First-principles data

crystal  system  functional  remark  mean length of the bonds involved in the stretch [Å]
α-cristobalite SiO2(101) with 4.9 single silanols per nm²  band of the O-H stretch of hydrogen-bonded OH bonded to Si (the higher in wavenumber of 2 such; one mode per cell) at the reacting site after the step O-MoCl4* + H2O → O-MoCl3(OH)* + HCl (earlier: MoCl5 binds at O-H and loses Cl as HCl), 1.6 nm² cell  DFT-PBEsol  the product may have lower forms  0.988